DFT results

At the revTPSS level, CoNiSi4 (space group P4/mmm, no. 123) shows a N(E) within ~0.2 eV of EF of 0.184 states/eV per atom.
At the LDA level, MoReSe4 (space group P-6m2) shows a N(E) within ~0.2 eV of EF of 0.556 states/eV per atom.